Within r²SCAN, La5MgCu4 [P4/mmm] is found to have a colour parameter L* of 78, a redness (a*) of 0.00, a color parameter b* of -2 and a CIELAB chroma C* of 2.
PdCu9Au2 [P4/mmm] was studied in r²SCAN, where its colour parameter L* equals 85, its redness (a*) equals 1, its color parameter b* equals 8 and its CIELAB chroma C* equals 8.
Within r²SCAN, PdAsSe [P21/c] is found to have a colour parameter L* of 75, a redness (a*) of 0.00, a color parameter b* of -3 and a CIELAB chroma C* of 3.
Within r²SCAN+rVV10, Y4Te3S [R-3m] is found to have a colour parameter L* of 61, a redness (a*) of 20, a color parameter b* of 21 and a CIELAB chroma C* of 29.
TaV2W2Si10 [I4/mmm] was studied in r²SCAN, where its colour parameter L* equals 73, its redness (a*) equals 0.00, its color parameter b* equals 0.00 and its CIELAB chroma C* equals 0.00.
WCrAl2 [P4mm] was studied in r²SCAN, where its colour parameter L* equals 77, its redness (a*) equals -1, its color parameter b* equals -6 and its CIELAB chroma C* equals 6.
Within r²SCAN, SrFe3Si2 [P63/mmc] is found to have a colour parameter L* of 74, a redness (a*) of 5, a color parameter b* of 6 and a CIELAB chroma C* of 8.
Within r²SCAN, triiron aluminide [P4/mmm] is found to have a colour parameter L* of 78, a redness (a*) of 0.00, a color parameter b* of 0.00 and a CIELAB chroma C* of 1.